According to PBE, Na2S4W (P-42_1c) has a net magnetic moment of 0.00 μB per atom. According to r2SCAN, Mn2PtRu (I4/mmm) has a net magnetic moment of 0.00 μB per atom. At the r2SCAN level, BBeTa (Pnma) shows a net magnetic moment of 0.00 μB per atom. At the PBE level, Hf3N4Zr (P-6m2) shows a net magnetic moment of 0.00 μB per atom.